Calculated properties

[ωB97X-D3(BJ)] gas-phase protonolysis TS for WBr5 + CH3OH → W(CH3O)Br4 + HBr, reaction path with 2S+1 = 2: length of the forming H–Br bond = 1.57 Å, Mayer bond index for the forming H-Br bond = 0.69
[ωB97X-D3(BJ)] transition state for protolytic elimination of HBr from MoBr4 + (CH3)2NNH2 to form Mo(CH3N(CH3)NH)Br3 in the gas phase, via the spin-triplet route: length of the forming H–Br bond = 1.49 Å, Mayer bond index for the forming H-Br bond = 0.82
[ωB97X-D3(BJ)] transition state for the gas-phase addition reaction WOF4 + HBr → W(OH)BrF4, via the spin-singlet route: bond-breaking H···Br distance = 1.61 Å, order of the breaking hydrogen-bromine bond from Mayer analysis = 0.62, length of the forming W–Br bond = 2.74 Å, Mayer bond index for the forming W-Br bond = 0.55, length of the forming H–O bond = 1.34 Å, Mayer bond index for the forming H-O bond = 0.30